DFT results

crystal	space group	method	remark	result
Ti4CO	No. 74	r2SCAN	the magnetic order is undecided	maximum magnetic moment on an individual atom 0.12 μB; saturation magnetization 0.12 T; abs(P(E_F)) 3 %; lowest energy among non-FM spin configurations, referenced to FM 3 meV per magnetic atom
Al5Se8	No. 216	r2SCAN	-	net spin moment 0.0 μB per atom